{"formula": "Hg", "sg": "Fm-3m", "case": "no spin", "xc": "r²SCAN+rVV10", "D_calc [g/cm3]": 13.50, "cohesive energy (E_coh) [eV/atom]": 0.73, "D(E_F) [per eV per atom]": 0.338, "experiment": "Hg (solid, R-3m): density 14.26 g/cm³ (single crystal, 227 K), cohesive energy 0.65 eV per atom (0 K)"}